First-principles data

With PBE0-D3(BJ), we obtain for gaseous Ni(CO)3(NMe3) a dipole moment of 4.50 D, a HOMO energy of -6.45 eV, a calculated HOMO-LUMO gap of 5.32 eV, a zero-point energy of 386.8 kJ/mol, a standard entropy at 298 K of 476 J/(mol K) and a harmonic wavenumber of the strongest infrared band of 2091 cm-1.
Calculations on gaseous ZnCl2(NHMe2) with PBE0-D3(BJ) yield a dipole moment of 6.24 D, a HOMO energy of -8.05 eV, a calculated HOMO-LUMO gap of 7.24 eV, a zero-point energy of 257.3 kJ/mol, a standard entropy at 298 K of 409 J/(mol K) and a harmonic wavenumber of the strongest infrared band of 440 cm-1.
With PBE0-D3(BJ), we obtain for gaseous Ti(NCO)(OMe)3 a dipole moment of 5.14 D, a HOMO energy of -7.86 eV, a calculated HOMO-LUMO gap of 6.55 eV, a zero-point energy of 364.0 kJ/mol, a standard entropy at 298 K of 519 J/(mol K) and a harmonic wavenumber of the strongest infrared band of 2348 cm-1.
Calculations on a free pair of neutral carbon and zinc atoms (sign convention: + for a positive Zn end, state: lowest found) with scalar-relativistic r²SCAN yield a dipole moment (0.125 Å apart) of -0.34 D, a dipole moment (0.15 Å apart) of 0.02 D, a dipole moment (0.2 Å apart) of 0.12 D, a dipole moment (0.25 Å apart) of -0.14 D, a dipole moment (0.3 Å apart) of -0.49 D and a dipole moment (0.35 Å apart) of -0.87 D.
With PBE0-D3(BJ), we obtain for gaseous Ti(NHEt)(NMe2)3 a dipole moment of 0.42 D, a HOMO energy of -5.82 eV, a calculated HOMO-LUMO gap of 5.41 eV, a zero-point energy of 856.8 kJ/mol, a standard entropy at 298 K of 616 J/(mol K) and a harmonic wavenumber of the strongest infrared band of 2966 cm-1.
Calculations on gaseous AlF3(SMe2) with PBE0-D3(BJ) yield a dipole moment of 6.06 D, a HOMO energy of -8.76 eV, a calculated HOMO-LUMO gap of 8.18 eV, a zero-point energy of 225.0 kJ/mol, a standard entropy at 298 K of 414 J/(mol K) and a harmonic wavenumber of the strongest infrared band of 380 cm-1.
Calculations on gaseous Pt(PF3)2 (name: bis(trifluorophosphine)platinum) with ωB97M-V without VV10//ωB97X-D3(BJ) yield a dipole moment of 0.71 D.
Calculations on gaseous NbF4Cl (name: chlorotetrafluoroniobium) with ωB97M-V without VV10//ωB97X-D3(BJ) yield a dipole moment of 0.81 D.
With ωB97X-D3(BJ), we obtain for gaseous Rh(SiH3)2(acac)(cod) (acac: acetylacetonate, cod: 1,5-cyclooctadiene) a dipole moment of 3.73 D.
Calculations on a free pair of neutral oxygen and copper atoms (sign convention: + for a positive Cu end, state: lowest found) with scalar-relativistic r²SCAN yield a dipole moment (0.125 Å apart) of -0.84 D, a dipole moment (0.15 Å apart) of -0.24 D, a dipole moment (0.2 Å apart) of 0.16 D, a dipole moment (0.25 Å apart) of 0.39 D, a dipole moment (0.3 Å apart) of 0.84 D and a dipole moment (0.35 Å apart) of 0.70 D.
Calculations on an isolated pair of neutral Ne and In atoms (lowest electronic state found, positive if the In end is positive) with scalar-relativistic r²SCAN yield a dipole moment (0.5 Å apart) of -0.95 D, a dipole moment (0.6 Å apart) of -0.70 D, a dipole moment (0.7 Å apart) of -0.81 D, a dipole moment (0.8 Å apart) of -1.06 D, a dipole moment (0.9 Å apart) of -4.44 D and a dipole moment (1 Å apart) of -3.51 D.
Calculations on a free pair of neutral copper and zirconium atoms (sign convention: + for a positive Zr end, state: lowest found) with scalar-relativistic r²SCAN yield a dipole moment (0.25 Å apart) of -1.19 D, a dipole moment (0.3 Å apart) of 1.95 D, a dipole moment (0.35 Å apart) of 3.56 D, a dipole moment (0.4 Å apart) of -0.72 D, a dipole moment (0.45 Å apart) of 3.40 D and a dipole moment (0.5 Å apart) of 2.68 D.